NbTaSb2O10 [Pm], -2.4% biaxial strain in the (001) plane by vdW-DF-C09 => effective mass of electrons 0.55 m_0
Mg2SeTe [R3m] by WC => effective mass of electrons 0.19 m_0
Al5Sb4Bi [I-4m2] by PBEsol => effective mass of electrons 0.05 m_0
Ge2Y2O5 [P-3m1] by LDA => effective mass of electrons 0.40 m_0
zinc-blende GaP [F-43m] by mBJ => effective mass of electrons 0.34 m_0 [experimental value: electron mass 0.334 m_e (n-type, cyclotron mass, B along [110], pulsed-field cyclotron resonance)]
Al2GaPAs2 [P3m1] by LDA => effective mass of electrons 0.08 m_0
InCrO3 [Pna21], +1.6% biaxial strain in the (100) plane by PW91 (remark: doubtful: the result may have an error that comes from the set-up or the analysis) => effective mass of electrons 0.35 m_0
TiSnS4 (titanium tin sulfide) [P3m1] by r2SCAN => effective mass of electrons 0.81 m_0